We ran r2SCAN on Ge1 Hf1 O8 Si1 Zr1 (I-4) and found that its ΔEf is -3.09 eV per atom.

When O5 Ti1 W1 (100) (Pmn21) (9.5 Å thick film) is calculated with r2SCAN, the EA is 5.34 eV.

We ran PBE on Si1 Ti1 (10-10) (P63/mmc) (8.9 Å thick film) (remark: doubtful: it includes the strain energy of another functional's geometry) and found that its γ_surf is 1.38 J m-2.

We ran PBEsol+D3(BJ) on AlGa3P4 (P-43m) and found that its volume per atom is 20.0 Å^3/atom.